According to LDA, a (1 0 0)-oriented MgNi2P2 surface (I4/mmm) (9.6 Å film) (remark: doubtful) has a D(E) averaged from about 0.2 eV below to about 0.2 eV above EF of 0.488 states/eV per atom.

According to PBEsol, a (11-20)-oriented Co3Zn surface (R-3m) (3.8 Å film) has a D(E) averaged from about 0.2 eV below to about 0.2 eV above EF of 1.157 states/eV per atom, an electron spin polarization in an energy window around EF of -68.73 % and a maximum site-projected spin moment of 1.887 μB.

At the r2SCAN level, a slab cut parallel to the (001) plane of FeRh2Al8 (about 11 Å thick (on the ordered crystal's own axes)) (remark: not the ground state) shows a D(E) averaged from about 0.2 eV below to about 0.2 eV above EF of 0.260 states/eV per atom and a maximum site-projected spin moment of 1.627 μB.

At the HSE06 level, PtCu3 (I4/mmm) shows a D(E) averaged from about 0.2 eV below to about 0.2 eV above EF of 0.222 states/eV per atom and a Fermi-surface average of vF of 10.65 10⁵ m/s.

At the vdW-DF-cx level, a (0 0 1)-oriented Sc2O surface (I41/amd) (12.0 Å film) shows a D(E) averaged from about 0.2 eV below to about 0.2 eV above EF of 0.792 states/eV per atom.

According to LDA, a (0 1 0)-oriented U2CrN3 surface (Immm) (3.7 Å film) has a D(E) averaged from about 0.2 eV below to about 0.2 eV above EF of 1.684 states/eV per atom, an electron spin polarization in an energy window around EF of 44.12 % and a maximum site-projected spin moment of 2.097 μB.

At the HSE12s level, a (10-10)-oriented SrZn2 surface (P63/mmc) (10.0 Å film) shows a D(E) averaged from about 0.2 eV below to about 0.2 eV above EF of 0.562 states/eV per atom.

At the HSE06 level, a (11-20)-oriented Sc2InSe surface (P63/mmc) (9.1 Å film) shows a D(E) averaged from about 0.2 eV below to about 0.2 eV above EF of 0.546 states/eV per atom.